CCSD(T)//ωB97X-D3(BJ) predicts that gaseous NbI5 (name: niobium pentaiodide) (remark: not checked against measurements; probably a little low, as the bonds to iodine come out too short) has an EA (vertical) of 3.15 eV.